Computed values

With r2SCAN shifted to the HSE06 gap, we obtain for SrCa4Co2N4 [P4/ncc, no. 130] a calculated onset–gap separation (E_onset − E_gap) of 0.04 eV, a direct-transition absorption onset at α = 10 × 10⁴ cm⁻¹ of 2.10 eV, an optical absorption coefficient for vertical transitions at a wavelength of 589 nm of 10 per μm and a photovoltaic efficiency limit of a 0.5 μm film from direct optical transitions of 26.8 %.
With r2SCAN+rVV10 shifted to the HSE06 gap, we obtain for zinc telluride [P-3m1, no. 164] a calculated onset–gap separation (E_onset − E_gap) of 0.91 eV, a direct-transition absorption onset at α = 10 × 10⁴ cm⁻¹ of 2.94 eV, an optical absorption coefficient for vertical transitions at a wavelength of 589 nm of 0.15 per μm and a photovoltaic efficiency limit of a 0.5 μm film from direct optical transitions of 8.3 %.
With r2SCAN+rVV10 shifted to the HSE06 gap, we obtain for TlTeS3 [C2/m, no. 12] a calculated onset–gap separation (E_onset − E_gap) of 0.59 eV, a direct-transition absorption onset at α = 10 × 10⁴ cm⁻¹ of 1.91 eV, an optical absorption coefficient for vertical transitions at a wavelength of 589 nm of 23 per μm and a photovoltaic efficiency limit of a 0.5 μm film from direct optical transitions of 16.2 %.
Calculations on GaCrTi3Se8 [R3m, no. 160] with r2SCAN shifted to the HSE06 gap yield a calculated onset–gap separation (E_onset − E_gap) of 0.27 eV, a direct-transition absorption onset at α = 10 × 10⁴ cm⁻¹ of 1.63 eV, an optical absorption coefficient for vertical transitions at a wavelength of 589 nm of 15 per μm and a photovoltaic efficiency limit of a 0.5 μm film from direct optical transitions of 24.7 %.
With r2SCAN shifted to the HSE06 gap, we obtain for SrPdO3 [Pnma, no. 62] a calculated onset–gap separation (E_onset − E_gap) of 0.05 eV, a direct-transition absorption onset at α = 10 × 10⁴ cm⁻¹ of 1.48 eV, an optical absorption coefficient for vertical transitions at a wavelength of 589 nm of 36 per μm and a photovoltaic efficiency limit of a 0.5 μm film from direct optical transitions of 31.9 %.
Calculations on K2MgGeTe4 [I-42m, no. 121] with r2SCAN+rVV10 shifted to the HSE06 gap yield a calculated onset–gap separation (E_onset − E_gap) of 0.84 eV, a direct-transition absorption onset at α = 10 × 10⁴ cm⁻¹ of 2.54 eV, an optical absorption coefficient for vertical transitions at a wavelength of 589 nm of 0.73 per μm and a photovoltaic efficiency limit of a 0.5 μm film from direct optical transitions of 12.7 %.
With r2SCAN+rVV10 shifted to the HSE06 gap, we obtain for Cu2HfS3 [P21/m] a calculated onset–gap separation (E_onset − E_gap) of 0.05 eV, a direct-transition absorption onset at α = 10 × 10⁴ cm⁻¹ of 2.35 eV, an optical absorption coefficient for vertical transitions at a wavelength of 589 nm of 0.80 per μm and a photovoltaic efficiency limit of a 0.5 μm film from direct optical transitions of 27.1 %.
Calculations on KGaSb4 [Pnma] with r2SCAN+rVV10 shifted to the HSE06 gap yield a calculated onset–gap separation (E_onset − E_gap) of 0.14 eV, a direct-transition absorption onset at α = 10 × 10⁴ cm⁻¹ of 1.98 eV, an optical absorption coefficient for vertical transitions at a wavelength of 589 nm of 17 per μm and a photovoltaic efficiency limit of a 0.5 μm film from direct optical transitions of 22.1 %.
Calculations on Sn2As2Se5 [P-3m1] with r2SCAN+rVV10 shifted to the HSE06 gap yield a calculated onset–gap separation (E_onset − E_gap) of 0.20 eV, a direct-transition absorption onset at α = 10 × 10⁴ cm⁻¹ of 0.57 eV, an optical absorption coefficient for vertical transitions at a wavelength of 589 nm of 79 per μm and a photovoltaic efficiency limit of a 0.5 μm film from direct optical transitions of 5.7 %.
Calculations on Pb2SnCl6 [P4_2/mnm, no. 136] with r2SCAN shifted to the HSE06 gap+SOC yield a calculated onset–gap separation (E_onset − E_gap) of 0.21 eV, a direct-transition absorption onset at α = 10 × 10⁴ cm⁻¹ of 3.20 eV, an optical absorption coefficient for vertical transitions at a wavelength of 589 nm of 0.00 per μm and a photovoltaic efficiency limit of a 0.5 μm film from direct optical transitions of 5.5 %.
With r2SCAN+rVV10 shifted to the HSE06 gap, we obtain for CsPuGeTe3 [P2_1/m, no. 11] a calculated onset–gap separation (E_onset − E_gap) of 0.31 eV, a direct-transition absorption onset at α = 10 × 10⁴ cm⁻¹ of 2.01 eV, an optical absorption coefficient for vertical transitions at a wavelength of 589 nm of 9.3 per μm and a photovoltaic efficiency limit of a 0.5 μm film from direct optical transitions of 24.9 %.
With r2SCAN shifted to the HSE06 gap, we obtain for Na2MgNpSe4 [P2/m] a calculated onset–gap separation (E_onset − E_gap) of 0.19 eV, a direct-transition absorption onset at α = 10 × 10⁴ cm⁻¹ of 2.78 eV, an optical absorption coefficient for vertical transitions at a wavelength of 589 nm of 0.018 per μm and a photovoltaic efficiency limit of a 0.5 μm film from direct optical transitions of 16.1 %.